According to harmonic transition-state theory on r²SCAN+rVV10//rev-vdW-DF2, the reaction Ru(EtCp)(dmpd)* → Ru(CH3C(CH)CHC(CH2)CH3)(EtCp)* + H* on Ru(0001) precovered with 5.0 H per nm² (1.59 nm² cell, dmpd: 2,4-dimethylpentadienyl) (remark: the same calculation in rev-vdW-DF2 missed its lab check on clean surfaces' barriers; the search may have missed a lower arrangement of the layer; may be too fast, as any rise to the separated fragments isn't counted) has a log10 of the forward rate constant in s⁻¹ (200 °C) of 11.3, a log10 of the forward rate constant in s⁻¹ (300 °C) of 11.6 and a log10 of the forward rate constant in s⁻¹ (400 °C) of 11.9.
At the harmonic transition-state theory on RPBE//rev-vdW-DF2 level, MoO(acac)(ads) → MoO(ads) + acac(ads) on Mo(321) (acac: acetylacetonate) (remark: the barrier may be far too high, as the path may not begin at the reactant's lowest pose; no saddle, as the path falls straight to the products) shows a log10 of the forward rate constant in s⁻¹ (200 °C) of -0.4, a log10 of the forward rate constant in s⁻¹ (300 °C) of 1.9, a log10 of the forward rate constant in s⁻¹ (400 °C) of 3.5 and a log10 of the backward rate constant in s⁻¹ (300 °C, per site at unit coverages) of 1.6.
According to harmonic transition-state theory on RPBE//rev-vdW-DF2, hydrogen-assisted abstraction Rh(CH$_2$CHCH$_2$)$_3$* + H* → Rh(CH$_2$CHCH$_2$)$_2$* + CH$_3$CHCH$_2$* on Rh(111) precovered with 12.7 H per nm² (1.57 nm² cell) (remark: the path may rise further; only an estimate, as no saddle converged; may be too fast, as any rise to the separated fragments isn't counted) has a log10 of the forward rate constant in s⁻¹ (200 °C, per site at unit coverages) of 7.5, a log10 of the forward rate constant in s⁻¹ (300 °C, per site at unit coverages) of 8.3 and a log10 of the forward rate constant in s⁻¹ (400 °C, per site at unit coverages) of 8.8.
At the harmonic transition-state theory on rev-vdW-DF2 level, the reaction CH3NHCH* → CH3NHC* + H* on Ir(111) (remark: this method missed its lab check on barriers) shows a log10 of the forward rate constant in s⁻¹ (200 °C) of 6.3, a log10 of the forward rate constant in s⁻¹ (300 °C) of 7.6, a log10 of the forward rate constant in s⁻¹ (400 °C) of 8.5 and a log10 of the backward rate constant in s⁻¹ (300 °C, per site at unit coverages) of 2.3.